Simulation summary

Within r²SCAN, a (11-20)-oriented surface of AlIr (space group R-3m, no. 166) (5.6 Å thick film) (remark: doubtful) is found to have a mean density of states in a window of roughly ±0.2 eV centred on E_F of 0.843 states/eV per atom.
Within r2SCAN+rVV10, a (110)-oriented slab of cobalt aluminide (about 10 Å thick, with hafnium in place of the outermost aluminum) is found to have a mean density of states in a window of roughly ±0.2 eV centred on E_F of 0.764 states/eV per atom.
Within optB88-vdW, a (010)-oriented surface of W4Mo (space group Fmmm, no. 69) (8.9 Å thick film) (remark: doubtful) is found to have a mean density of states in a window of roughly ±0.2 eV centred on E_F of 0.804 states/eV per atom.
Within GGA-PBE, a (100)-oriented surface of Ta6C5Si (space group C2/m, no. 12) (14.6 Å thick film) is found to have a mean density of states in a window of roughly ±0.2 eV centred on E_F of 0.409 states/eV per atom.
A (001)-oriented surface of rocksalt yttrium arsenide (11.7 Å thick film) was studied in GGA-PBEsol, where its mean density of states in a window of roughly ±0.2 eV centred on E_F equals 0.093 states/eV per atom.
A (110)-oriented surface of B1 scandium monosulfide (5.5 Å thick film) was studied in GGA-PBEsol, where its mean density of states in a window of roughly ±0.2 eV centred on E_F equals 0.637 states/eV per atom.
A (10-10)-oriented surface of Ba2TiNbS6 (space group P-3m1, no. 164) (5.8 Å thick film) was studied in DFT-LDA, where its mean density of states in a window of roughly ±0.2 eV centred on E_F equals 0.115 states/eV per atom.
A (101)-oriented surface of ThCr2Si2-type LaNi2As2 (11.4 Å thick film) was studied in GGA-PBEsol, where its mean density of states in a window of roughly ±0.2 eV centred on E_F equals 0.717 states/eV per atom.
MnNiSeTe (space group P3m1, no. 156) was studied in r²SCAN (remark: doubtful), where its mean density of states in a window of roughly ±0.2 eV centred on E_F equals 0.170 states/eV per atom, its mean magnitude of the group velocity on the Fermi surface equals 3.078 10⁵ m/s, its degree of spin polarisation around E_F equals 90.00 % and its largest on-site spin moment equals 4.110 μ_B.
Sn2GeSi (space group Fmm2) was studied in GGA-PBEsol, where its mean density of states in a window of roughly ±0.2 eV centred on E_F equals 0.371 states/eV per atom and its mean magnitude of the group velocity on the Fermi surface equals 9.381 10⁵ m/s.
A (0001)-oriented surface of FeCo2 (space group P-3m1, no. 164) (18.5 Å thick film) was studied in GGA-PBE, where its mean density of states in a window of roughly ±0.2 eV centred on E_F equals 1.191 states/eV per atom, its degree of spin polarisation around E_F equals -69.66 % and its largest on-site spin moment equals 2.488 μ_B.
The (110) surface of WMoSi4 (space group Cmme) (5.9 Å film) was studied in r²SCAN, where its mean density of states in a window of roughly ±0.2 eV centred on E_F equals 0.527 states/eV per atom.